Simulation summary

Mo4Ag3O12 (No. 204) by DFT (PBEsol) → density of states within about 0.4 eV of the Fermi energy 0.227 states/eV per atom
CrAl (No. 227) by rMS-RPBEl → computed energy gap 0.62 eV
Sr2AlNbO6 (Fm-3m), +3.6% uniaxial strain along [111] by DFT (PBEsol) → computed energy gap 2.91 eV
ZrRhPdAg (No. 47), constrained to the ZrRhPdCu lattice by DFT (r2SCAN) → density of states within about 0.2 eV of the Fermi energy 0.191 states/eV per atom, average Fermi velocity 4.239 10⁵ m/s, shear modulus (VRH average) 105.5 GPa, Hill-averaged Young's modulus 278.1 GPa, Poisson's ratio (Voigt–Reuss–Hill average) 0.318, polycrystalline longitudinal elastic wave velocity vl 5.933 km s⁻¹
ZrCrAs (No. 62) by DFT (PBEsol) → lowest zone-center optical phonon frequency (negative if imaginary) 88.80 cm-1
La3AsS (No. 11) by PET-MAD-S 1.6 (machine-learned potential) → shear modulus (VRH average) 35.27 GPa, Hill-averaged Young's modulus 87.83 GPa, Poisson's ratio (Voigt–Reuss–Hill average) 0.245, polycrystalline longitudinal elastic wave velocity vl 4.231 km s⁻¹, speed of sound (shear waves, polycrystal) 2.459 km s⁻¹, Debye temperature derived from elastic moduli 261.9 K
YScAl4N6 (Pm), +2.4% uniaxial strain along [001] by HSEsol → computed energy gap 2.40 eV
Ca2RuCuO6 (No. 146) by hybrid DFT (HSE06) (remark: doubtful) → largest on-site spin moment 1.419 μ_B
C5H5BrClN (No. 29), at 1.5 GPa by r2SCAN+D3(BJ) → computed energy gap 3.05 eV
HgZn4SeTe4 (Cm), at 4.5 GPa by hybrid DFT (HSE06) → cell length a 22.02 Å, unit-cell edge length b 4.221 Å, c 5.952 Å, ρ_calc 6.551 g/cm³, mean NN distance 2.537 Å, shortest Se–X distance (X in the first shell) 2.428 Å
Hg2Zn3Se4Te (R3m), at 4 GPa by hybrid DFT (HSE06) → relative volume change -6.236 %
Ru2NiCuAl2 (No. 99), at 10 GPa by WC → density of states within about 0.4 eV of the Fermi energy 0.823 states/eV per atom
RbNiO6I (No. 149), at 3 GPa by DFT (r2SCAN) → median of the energy distribution of optical transitions 4.425 eV
C9H5N (No. 2), at 2 GPa by HLE16 (remark: doubtful) → conduction-band effective mass 4.66 m₀
Hf3Pt5 (Pbam) by DFT (r2SCAN) → volume per atom 17.4 A^3/atom
Mg3Zn3Se4Te2 (P3m1) by PET-OMAD-S+D3(BJ) (machine-learned potential) → lowest zone-center optical phonon frequency (negative if imaginary) 17.78 cm-1
Cs3RbI4 (Im-3m) by rev-vdW-DF2 → volume per atom 46.6 A^3/atom
full-Heusler TiRu2Si by AM05+SOC → density of states within about 0.2 eV of the Fermi energy 0.035 states/eV per atom
KTlIn2Cl4 (No. 10) by DFT (r2SCAN) (remark: doubtful) → conduction-band effective mass 0.39 m₀
Au2Ni3B2 (No. 12) by DFT (r2SCAN) → ρ_calc 12.72 g/cm³, mean NN distance 2.122 Å, cell length a 8.625 Å, unit-cell edge length b 3.034 Å, c 6.575 Å, conventional-cell β 116.2 deg
SbGaF6 (No. 148) by evGW@r2SCAN → computed minimum direct band gap 7.635 eV
CrCu3 (Pm-3m), on the lattice of CrIr3 by BEEF-vdW → K0 80 GPa
Cd3Zn3S2Se4 (Pm), -0.8% biaxial strain in the (001) plane by PET-MAD-S 1.6 (machine-learned potential) → volume per atom 24.3 A^3/atom
KNaSr2Cl6 (No. 146), biaxial ε∥ = -1.6%, (10-10) plane by DFT (PBEsol) (remark: doubtful) → hole conductivity effective mass (directional harmonic mean) 1.459 m₀